DFT results

Within r2SCAN+rVV10, orthorhombic Bi2MoO6(110) on top of tetragonal MgH2(100) is found to have an interface dipole potential step ΔV of -0.83 eV. hexagonal AuSn(10-11) on top of cubic ZnTe(100) was studied in r2SCAN+rVV10, where its interface dipole potential step ΔV equals -0.29 eV. Within r2SCAN+rVV10, rhombohedral IrF3(10-11) on top of trirutile-type Bi2MgO6(100) is found to have an interface dipole potential step ΔV of 2.05 eV. Within r2SCAN+rVV10, cubic C(100) on top of orthorhombic CaZrO3(010) is found to have an interface dipole potential step ΔV of 1.89 eV. Within r2SCAN+rVV10, orthorhombic perovskite BaTiO3(100) on top of hexagonal WSe2(0001) is found to have an interface dipole potential step ΔV of 0.34 eV. Bi2Te2Se on WS2 was studied in r2SCAN+rVV10, where its potential step due to the interface dipole equals -0.027 eV. tetragonal ZnSnP2(101) on top of tetragonal CuAlSe2(101), coincidence cell 2 was studied in r2SCAN+rVV10, where its interfacial dipole shift equals 0.10 eV. Within r2SCAN+rVV10, tetragonal Cu2HgGeS4(001) on top of trigonal BaMg2As2(0001) is found to have an interface dipole potential step ΔV of 0.65 eV. Within r2SCAN+rVV10, cubic YIr2(111) on top of trigonal Ge2As2Te5(0001) is found to have an interface dipole potential step ΔV of -0.35 eV. Within r2SCAN+rVV10, hexagonal Sm(0001) on top of SiO2(100) (I-42d) is found to have an interface dipole potential step ΔV of -0.81 eV. tetragonal NbAs(001) on top of rhombohedral ZnSnO3(11-20) was studied in r2SCAN+rVV10, where its interface dipole potential step ΔV equals -0.64 eV. Within r2SCAN+rVV10, P4mm BaTiO3(100) on I41/a BaMoO4(001) is found to have an interface dipole potential step ΔV of 0.71 eV. Within r2SCAN+rVV10, cubic HfW2(111) on top of rhombohedral Sb2TeSe2(0001) is found to have an interface dipole potential step ΔV of -0.97 eV. Within r2SCAN+rVV10, cubic TaN(100) on top of rhombohedral LiNbO3(11-20) is found to have an interface dipole potential step ΔV of -0.82 eV. Within r2SCAN+rVV10, rhombohedral Te4O9(0001) on top of cubic InSb(111)A is found to have an interface dipole potential step ΔV of -0.39 eV. Within r2SCAN+rVV10, C49 ZrSi2(010) on top of tetragonal WO3(001) is found to have an interface dipole potential step ΔV of -1.85 eV. Within r2SCAN+rVV10, a W0.75Mo0.25Te2/SnS van der Waals heterostructure is found to have a potential step due to the interface dipole of -0.038 eV. a MoSi2N4/GeS van der Waals heterostructure was studied in r2SCAN+rVV10, where its potential step due to the interface dipole equals -0.212 eV. Within r2SCAN+rVV10, cubic HfB12(111) on top of trigonal Mg3Sb2(0001) is found to have an interface dipole potential step ΔV of 2.10 eV. Within r2SCAN+rVV10, cubic MgAg(100) on top of trigonal GeO2(10-11) is found to have an interface dipole potential step ΔV of -0.85 eV. a Bi2Te2S/GeH van der Waals heterostructure was studied in r2SCAN+rVV10 (remark: unreliable, as it has next to no gap), where its potential step due to the interface dipole equals 0.015 eV. Pm-3m NiAl(110) on Pn-3m Cu2O(110) was studied in r2SCAN+rVV10, where its interface dipole potential step ΔV equals 0.76 eV. tetragonal Zr3GeO8(001) on top of hexagonal CdS(11-20) was studied in r2SCAN+rVV10, where its interface dipole potential step ΔV equals 0.14 eV. Within r2SCAN+rVV10, tetragonal W2B(101) on top of orthorhombic Si2N2O(100) is found to have an interface dipole potential step ΔV of -0.91 eV.